We ran HSE on an O-for-N substitution (ON) (site 1 of 3) in In2 N6 Sc3 Y1 (No. 5) (1-in-18 replacement) and found that its substitution energy E_sub is -1.96 eV.
We ran GGA-PBEsol on a Zn-for-Na substitution (ZnNa) in Na1 O7 P2 Y1 (No. 4) (1-in-4 replacement) and found that its substitution energy E_sub is 4.00 eV.
We ran HSE on a Sn-for-Sb substitution (SnSb) (site 3 of 3) in Al1 As1 Ga6 Sb6 (No. 44) (1-in-12 replacement) and found that its substitution energy E_sub is 1.17 eV.
When In substituting for Ge in SrMg2Zn2Ge2 (R-3m) (1 in 8) is calculated with GGA-PBEsol, the substitution energy E_sub is 0.10 eV.
We ran HSE on Ru substituting for Ir (next to 3 Al and 6 Th) in ThIrAl (P31m) (1 in 9) and found that its substitution energy E_sub is 0.96 eV.
When Pt substituting for Rh (site 2 of 3) in Sr2Rh4NiSb3 (C222) (1 in 12) is calculated with PET-OMat-S (machine-learned potential), the substitution energy E_sub is 0.08 eV.
We ran r²SCAN on a Na-for-Sr substitution (NaSr) in Ca2 N1 Sr1 Zn1 (No. 47) (1-in-6 replacement) and found that its substitution energy E_sub is 1.01 eV.
When a Se-for-As substitution (SeAs) (next to 4 In) in As3 Ga3 In4 Sb4 (No. 1) (1-in-6 replacement) is calculated with r²SCAN (remark: doubtful), the substitution energy E_sub is -0.06 eV.
When Pb substituting for In (next to 3 Ag and 9 In) in Ag3In4Sn (P3m1) (1 in 16) is calculated with HSE (remark: doubtful: it includes the strain energy of another functional's geometry), the substitution energy E_sub is 0.25 eV.
We ran rVV10 on a Te-for-Se substitution (TeSe) (site 3 of 4) in Nb2 Re1 Se8 W1 (No. 25) (1-in-16 replacement) and found that its substitution energy E_sub is 0.53 eV.
We ran r2SCAN+rVV10 on Cd substituting for Ga (site 4 of 4) in Ga4Al2BP7 (R3m) (1 in 16) (remark: doubtful: it includes the strain energy of another functional's geometry) and found that its substitution energy E_sub is 1.93 eV.
When a Ca-for-Ti substitution (CaTi) in H-phase Ti2AlC (1-in-16 replacement) is calculated with r²SCAN, the substitution energy E_sub is 3.42 eV.
We ran r²SCAN on a Hg-for-Ga substitution (HgGa) (site 3 of 3) in Ga5 In1 Sb6 (No. 115) (1-in-10 replacement) and found that its substitution energy E_sub is 1.01 eV.
When P substituting for Po in Ba2CdPoO6 (Fm-3m) (1 in 4) is calculated with r²SCAN, the substitution energy E_sub is -2.60 eV.
We ran HSE on a Cu-for-Ni substitution (CuNi) in Ge1 Ni1 (No. 129) (1-in-16 replacement) and found that its substitution energy E_sub is 1.13 eV.
We ran PET-OMat-S (machine-learned potential) on a S-for-Te substitution (STe) (next to 3 Cu and 1 Sn) in Cu2 Sn1 Te3 (No. 8) (1-in-15 replacement) and found that its substitution energy E_sub is -0.25 eV.
We ran SevenNet-0 (machine-learned potential) on a C-for-B substitution (CB) (site 1 of 2) in B6 Cr1 Ta2 (No. 191) (1-in-24 replacement) and found that its substitution energy E_sub is 1.95 eV.
When a Hg-for-Ga substitution (HgGa) (site 1 of 3) in Ga4 Ni1 Sr2 Zn3 (No. 21) (1-in-12 replacement) is calculated with r²SCAN, the substitution energy E_sub is 0.29 eV.
We ran r²SCAN on a Ba-for-La substitution (BaLa) (14-fold site) in La1 Rh1 Sn2 (No. 12) (1-in-8 replacement) and found that its substitution energy E_sub is 0.73 eV.
When a S-for-Se substitution (SSe) in Pd5 Se2 (No. 2) (1-in-8 replacement) is calculated with GGA-PBEsol, the substitution energy E_sub is -0.13 eV.
When an In-for-Hg substitution (InHg) (site 1 of 2) in Hg3 Mg1 Se4 (No. 121) (1-in-12 replacement) is calculated with HSE (remark: doubtful: it includes the strain energy of another functional's geometry), the substitution energy E_sub is -0.19 eV.
When a Nb-for-W substitution (NbW) in N6 W1 Zr3 (No. 36) (1-in-4 replacement) is calculated with PET-OMAD-S (machine-learned potential), the substitution energy E_sub is -0.35 eV.
We ran r²SCAN on a Ni-for-Au substitution (NiAu) in Au2 Ga1 La1 Zn1 (No. 119) (1-in-10 replacement) and found that its substitution energy E_sub is 0.54 eV.
We ran rVV10 on a Sb-for-Sn substitution (SbSn) in Pb3 Se2 Sn1 Te2 (No. 99) (1-in-4 replacement) (remark: doubtful) and found that its substitution energy E_sub is 0.90 eV.